Calculated properties

| Compound | Space group | System | Method | Remark | Result |
|---|---|---|---|---|---|
| wurtzite AlN | P6₃mc | zinc interstitial migration, path: the lowest for long-range travel within one plane, charge +2 | r²SCAN | a rival form or path lies close; not checked against measurements | lowest principal value of the saddle's elastic dipole less the ground state's orientation average (positive if it expands the crystal) 0.0 eV; middle principal value of the saddle's elastic dipole less the ground state's orientation average (positive if it expands the crystal) 0.3 eV; highest principal value of the saddle's elastic dipole less the ground state's orientation average (positive if it expands the crystal) 10.5 eV |
| bare TiN(100) | - | reaction [C4H7O]* + Ru(chd)(CO)3 → [C4H7O]Ru(chd)(CO)2* + CO (Ru(chd)(CO)3 = tricarbonyl(1,3-cyclohexadiene)ruthenium) at a full inhibitor layer of butanal (bound by butanal → C4H7O* + ½ H2; 5.6 per nm²), less one molecule per cell,, 1.78 nm² cell, gas at 10 Pa | transition-state theory on optB88-vdW//r2SCAN+rVV10 | not checked against measurements; its electronic state is in doubt; with estimated vibrations | log10 of the net rate per site in s⁻¹, ignoring competing reactions (150 °C) -24.3; log10 of the net rate per site in s⁻¹, ignoring competing reactions (250 °C) -20.2; log10 of the net rate per site in s⁻¹, ignoring competing reactions (350 °C) -17.4 |
| YRhB4 | Pbam | r2SCAN structure, axes c < a < b | HSE06 + Boltzmann transport with a constant mean free path | not checked against measurements | transverse orbital magnetoresistance Δρ/ρ (averaged over three axes, with field times mean free path at 100 T nm) 1.4 %; transverse orbital magnetoresistance Δρ/ρ (averaged over three axes, with field times mean free path at 1000 T nm) 56 %; longitudinal orbital magnetoresistance Δρ/ρ (averaged over three axes, with field times mean free path at 100 T nm) 0.48 %; longitudinal orbital magnetoresistance Δρ/ρ (averaged over three axes, with field times mean free path at 1000 T nm) 9.7 % |
| amorphous InGaZnO₄ generated with a cooling rate of 270 K/ps | - | In atom (bonded to 5 O; 3.69 Å from the defect) at an O vacancy (charge +2; the missing O was bonded to 1 In, 1 Ga and 1 Zn; nearest metals In at 2.6 Å, Zn at 2.7 Å, Zn at 2.8 Å, Ga at 2.9 Å and In at 3.1 Å) | LAK on r2SCAN geometries | such values missed their lab check, which had only other elements; a learned potential made the glass; includes a lasting rearrangement of the glass | quadrupole coupling C_Q of ¹¹⁵In 261 MHz |
| removal of one fluorine atom from an isolated AlF₂Br molecule to leave AlFBr | - | - | B2GP-PLYP-D3(BJ)//ωB97X-D3(BJ) | not checked against measurements | bond dissociation energy at 0 K 6.53 eV |
| the transition state of the gas-phase ligand exchange ZrF4 + Si2H6 → ZrHF3 + SiH3SiH2F | - | singlet path | ωB97X-D3(BJ) | - | magnitude of the imaginary frequency 220 cm-1; Zr-Si distance (additional bond between the two reactants) 3.04 Å; Zr-Si Mayer bond order (additional bond between the two reactants) 0.19; total Hirshfeld charge on the first reactant's atoms -0.09 e |
| elementary step CH₃NC(CH₃)(O)NCH₃* + * → CH₃NC(CH₃)O* + CH₃N* on Ru(0001) | - | - | RPBE//rev-vdW-DF2 | - | activation barrier from the adsorbed reactant 0.30 eV |
| amorphous indium gallium zinc oxide with an atomic ratio of In:Ga:Zn = 1:3:2 | - | H atom (nearest O at 0.990 and 2.41 Å; its O has Ga at 1.96 Å (which has 5 O), In at 2.18 Å (6 O), Zn at 2.29 Å (5 O)) at an O vacancy holding two H (charge +1; as one H on metal and a hydroxyl; the missing O was bonded to 2 Ga and 2 Zn; nearest metals Zn at 1.7 Å, Ga at 1.9 Å, Ga at 2.3 Å, Zn at 2.5 Å and Ga at 3.4 Å) | LAK on r2SCAN geometries | a learned potential made the glass; it may ionize in a larger cell; this form is never the stable one in HSE06 | net s spin on the atom (in its PAW sphere) -0.004 electrons |